First-principles data

According to DFT-PBEsol, Al3Ga2Mg3Pd (P-62m) has a volume per atom of 18 Å³ per atom.

At the DFT-PBEsol level, Ca2GeO6Sn (I4/m) shows a volume per atom of 11 Å³ per atom.

At the rev-vdW-DF2 level, As2Sn2Te5 (P3m1) (P3m1 configuration, 21% heteroatomic pairs) shows a volume per atom of 30 Å³ per atom.

At the DFT-PBEsol level, Co3Nb4PtSi8 (I-42m) shows a volume per atom of 14 Å³ per atom.

At the DFT-r2SCAN level, Y4HfTi3O14 (R-3m) shows a volume per atom of 12 Å³ per atom.

According to DFT-r2SCAN, CoIrLa (Imma) (under 20 GPa) has a volume per atom of 16 Å³ per atom.

At the DFT-PBEsol level, La10Ag8ZnAu (I4/mmm) shows a volume per atom of 26 Å³ per atom.

According to DFT-PBE, Al7FeLuMn4 (Imm2) has a volume per atom of 15 Å³ per atom.